First-principles data

rhombohedral Te<sub>2</sub>Se (space group R3m), under biaxial strain of -1% in the (0001) plane by r2SCAN+D3(BJ) → E<sub>strained</sub> − E<sub>unstrained</sub> 1.606 meV atom⁻¹, average of the two in-plane principal stresses (tension taken as positive) -0.822 GPa
trigonal PdAu<sub>2</sub>Cu<sub>9</sub> (space group P-3m1) by PBEsol → incompressibility 175 GPa
tetragonal Nb<sub>2</sub>N (space group P4<sub>2</sub>/mnm) by SG4 → average volume per atom 13.4 A^3/atom
orthorhombic Ti<sub>3</sub>WN<sub>2</sub> (space group Imm2) by PET-OMat-S (machine-learned potential) → E<sub>f</sub> -1.05 eV atom⁻¹
SrMgOTe (space group P63mc) by HISS → lowest q = 0 optical phonon frequency ν<sub>opt</sub> (minus sign if imaginary) 51.36 1/cm
tetragonal LaTiPt<sub>2</sub>Zn (space group I-4m2) by LDA → calculated band gap 0.00 eV
monoclinic Zn<sub>2</sub>Sb<sub>2</sub>O<sub>7</sub> (space group C2/c) by PBEsol → E<sub>f</sub> -1.30 eV atom⁻¹
tetragonal ZrTaSi (space group P4/nmm) by r2SCAN → product of resistivity and electron mean free path along the c direction 31.02 10⁻¹⁶ Ω m²